Calculated properties

[r2SCAN] Ru2Ge3 (space group P-4c2): net magnetic moment μ = 0.00 μ_B/atom